Computed values

a-Al2O3 (7.2 OH/nm²), reaction [CH3S]* + MoCl5 → Cl* + [CH3S]MoCl4 at a full inhibitor layer of methanethiol (bound by MeSH + OH* → CH3S* + H2O; 4.5 per nm²), less one molecule per cell,, 10 Pa gas pressure, 1.11 nm² cell | transition-state theory on rev-vdW-DF2//r²SCAN+rVV10 (remark: not checked against measurements; an unconfirmed saddle; one patch of a glass that a learned potential made; the slab has a lower form; with estimated vibrations) | Arrhenius Ea of the reaction from the adsorbed state at 400 °C 0.41 eV | log10 of the forward rate constant from the adsorbed state (s⁻¹) at 400 °C 10.1 | log10 of the reverse rate constant in s⁻¹ at 400 °C 9.6 | log10 γ (γ = reaction probability per collision) at 400 °C 0.0
dissociative ionization of gaseous MoOF into MoF + O⁺ + 2 e⁻ by electron impact | r²SCAN-D4//ωB97X-D3(BJ) (remark: not checked against measurements) | thermochemical threshold at 0 K 20.20 eV
gas-phase reaction B(NEt2)3 → BH(NEt2)2 + EtN=CHMe | transition-state theory on PBE0-D3(BJ) (remark: not checked against measurements) | log10 of the HPL rate constant k∞ in s⁻¹ at 200 °C -16.2 | log10 of the HPL rate constant k∞ in s⁻¹ at 300 °C -10.8 | log10 of the HPL rate constant k∞ in s⁻¹ at 400 °C -7.0
monoclinic hafnia, point defect Si_Hf, lowest formation energy configuration for each q | DD-r²SCAN (remark: not checked against measurements) | Ω_rel for q = +1 with EF at the valence-band maximum -4.4 Å3 | relaxation volume (charge state +1, electron reservoir at the CBM) -3.1 Å3
am-InGaZnO4, H atom (neighbours Zn at 1.85 Å (which has 4 O); nearest O at 2.37 and 2.59 Å) with the most spin in its sphere at interstitial H (charge 0; as H on metal; nearest metals Zn at 1.9 Å, In at 2.7 Å, Ga at 2.9 Å, Ga at 3.2 Å and In at 3.2 Å) | r2SCAN (remark: a learned potential made the glass; the structure isn't a minimum in HSE06; this form is never the stable one in HSE06) | site-projected s spin magnetisation (PAW sphere) 0.288 electrons
e + MoCl4(OH) → OH + MoCl4+ + 2e (dissociative ionization, gas phase) | ωB97M-V//ωB97X-D3(BJ) (remark: not checked against measurements) | thermochemical threshold at 0 K 11.36 eV
the aqueous cleavage of the In-As bond of In(OH)2(H2O)-AsH2 (a cluster model of InAs) by acid hydrolysis with H3O⁺, 3 further explicit waters, etchant at 1 mol/L, hydrolysis | ωB97M-V/SMD//B3LYP-D4 (remark: this method missed its lab check; includes the metal's uptake of water; the metal may hold too few waters) | G(reactant complex) − G(separated reactants) at 25 °C -40.6 kJ/mol | Gibbs energy of the first transition state relative to the separated reactants (3 H transfers, 25 °C) 65.1 kJ/mol | ΔG of INT relative to isolated reactants at 25 °C (bond uncleaved, no new non-water ligand on the metal) 7.3 kJ/mol | free energy of the second transition state (In–As bond breaking) relative to the isolated reactants at 25 °C 21.5 kJ/mol | Gibbs free energy of the product complex relative to the separated reactants at 25 °C 13.1 kJ/mol
gas-phase reaction SrCl2 → SrCl + Cl | r²SCAN-D4//PBE0-D3(BJ) (remark: not checked against measurements) | enthalpy of bond dissociation at 298 K 477.3 kJ/mol
an isolated pair of neutral Ar and Cs atoms, lowest electronic state found, positive if the Cs end is positive | scalar-relativistic r²SCAN | dipole at 3.25 Å internuclear separation -1.54 D | dipole at 3.5 Å internuclear separation -1.48 D | dipole at 3.75 Å internuclear separation -1.32 D
FeB-type zirconium monosilicide, crystal structure from r²SCAN, cell edges b, c, a in order of increasing length | r²SCAN + spin-orbit coupling | Sharvin conductance per unit area through the (001) plane 0.220 ×10¹⁵ S/m² | Sharvin conductance per unit area through the (100) plane 0.236 ×10¹⁵ S/m² | Sharvin conductance per unit area through the (010) plane 0.241 ×10¹⁵ S/m² | Sharvin conductance per unit area through the (110) plane 0.237 ×10¹⁵ S/m² | Sharvin conductance per unit area through the (101) plane 0.233 ×10¹⁵ S/m² | Sharvin conductance per unit area through the (011) plane 0.239 ×10¹⁵ S/m²
β-silicon nitride, V_N-H_i complex, charge +1, spin 1/2, on the N site with 3 Si at a mean 1.73 Å, about Cs symmetry, nucleus: Si with 3 N at 1.69 to 1.71 Å, 3.1 Å from the atom with the most spin | PBEsol on HSE06 geometries (remark: this charge is never the stable one; the isotropic part lacks core polarization) | ²⁹Si a_iso -221 MHz | anisotropic ²⁹Si hyperfine constant b (A∥ = a + 2b) -18.5 MHz
amorphous In-Ga-Zn oxide (In:Ga:Zn = 2:3:1), Ga atom (bonded to 4 O; 3.97 Å from the defect) at an O vacancy (charge 0; the missing O was bonded to 2 In, 1 Ga and 1 Zn; nearest metals Ga at 1.6 Å, In at 1.7 Å, Zn at 2.1 Å, In at 2.5 Å and In at 3.5 Å) | LAK on r²SCAN geometries (remark: such values missed their lab check; a learned potential made the glass) | ⁷¹Ga quadrupolar coupling constant C_Q 10.6 MHz
gaseous GeMe3(NCO), name: (isocyanato)trimethylgermane | PBE0-D3(BJ)//ωB97X-D3(BJ) (remark: not checked against measurements) | vertical ionization energy 9.73 eV | IP_ad 9.31 eV
α-cristobalite SiO2(101) with 4.9 single silanols per nm², N atom (in C7H13N2Zr; bonded to 2 H and Zr; accepting an H bond from O) of the adsorbed product of the step O-Zr(C5H5)(NMe2)2* + NH3 → O-Zr(C5H5)(NH2)(NMe2)* + HNMe2 (earlier: ZrCp(NMe2)3 binds at O-H and loses NMe2 as HNMe2), coverage 0.61 per nm² | r²SCAN ΔSCF on r²SCAN+rVV10 geometries (remark: its lab check passed, but had no case like this; the product may have lower forms) | N 1s core-level binding energy (CLBE, from the surface's pre-adsorption vacuum level, aligned to one measured peak) 403.36 eV
wurtzite GaN doped with 16.7% Lu on the cation sites, (0001) film, -1% biaxial strain, one Ga40Lu8N48 SQS, single-domain | r²SCAN+rVV10 (remark: not checked against measurements) | e33 1.03 C/m2 | e31 -0.57 C/m2 | e15 -0.36 C/m2 | e31,f -0.96 C/m2
the gas-phase dissociative electron attachment e⁻ + CHFCl → CHF + Cl⁻ | PBE0-D3(BJ)//ωB97X-D3(BJ) (remark: not checked against measurements) | thermochemical threshold at 0 K 0.28 eV